DFT results

DFT (r2SCAN) run on Sc2HfTe4 (Cmmm), +2% biaxial strain in the (001) plane finished: average DOS within approximately ±0.2 eV of the Fermi level = 0.628 states/eV per atom, energy relative to the unstrained structure = 7.303 meV/atom, average of the two in-plane principal stresses (tension taken as positive) = 1.988 GPa
DFT (PBEsol) run on V₂TaSiC₄ (P3m1), +1% (101̄0) biaxial strain (remark: without LO-TO splitting) finished: highest optical phonon frequency at Γ = 723 cm^-1
DFT (LDA) run on TaB₂F₈ (C2/m) (remark: doubtful: it includes the strain energy of another functional's geometry) finished: formation energy = -2.49 eV/atom
hybrid DFT (HSE06) run on SnSi₃Ge₄ (P3m1), P = 1.5 GPa finished: lowest ω_opt(Γ) (< 0 if imaginary) = 48.24 cm^-1
DFT (LDA) run on TaV₃N (Pm3̄m) finished: mean atomic volume = 12.1 Å3/atom
DFT (LDA) run on Cd₂Hg₂Se₃Te (Pm), +1.5% (100) biaxial strain finished: mean atomic volume = 29.8 Å3/atom
PET-OMat-S (machine-learned potential) run on Ti2VC3 (Immm) (remark: without LO-TO splitting) finished: highest optical phonon frequency at Γ = 671 cm^-1
PET-OMat-S (machine-learned potential) run on ScPd2Al3 (P6/mmm) finished: elastic stiffness constant C44 = 60.90 GPa, Poisson's ratio (Voigt–Reuss–Hill average) = 0.286, aggregate compressional wave velocity VP = 5.938 km/s, transverse wave speed cT in a polycrystalline solid = 3.248 km/s, Debye temperature from elastic wave velocities = 419.9 K
PBEsol+DMFT run on WNi4 (I4/mmm) finished: calculated bandgap = 0.00 eV
hybrid DFT (HSE06) run on CaPtSn2Si (I4mm) finished: formation energy = -0.58 eV/atom
DFT (r2SCAN) run on VRbOBr₃Cl (P1) (remark: doubtful) finished: conduction-band effective mass = 4.09 m0
DFT (r2SCAN) run on AlAuHf (P6̄2m) finished: mean atomic volume = 18.1 Å3/atom
DFT (r2SCAN) run on CdAg₂GeTe₄ (I4̄2m), in the Ag₂CdSiTe₄ lattice finished: mean nearest-neighbour distance = 2.676 angstrom, Ge-site bond length averaged over the 4 nearest neighbours = 2.612 angstrom
DFT (r2SCAN) run on BaCoNiSb2 (I-4m2) finished: lowest ω_opt(Γ) (< 0 if imaginary) = 51.87 cm^-1
DFT (PBEsol) run on half-Heusler RhTiSb (F4̄3m) finished: lowest ω_opt(Γ) (< 0 if imaginary) = 208.7 cm^-1, one-third of the trace of the high-frequency dielectric tensor = 18.77, direction-averaged lattice contribution to the thermal conductivity at 300 K = 22.28 W/m-K, average lattice thermal conductivity of the isotopically pure crystal at 300 K = 22.63 W/m-K, direction-averaged n(0) = 4.333, double refraction (ne − no) = 0.000
PET-OMat-S (machine-learned potential) run on CuRh₂Zr (P4/mmm) finished: formation energy = -0.61 eV/atom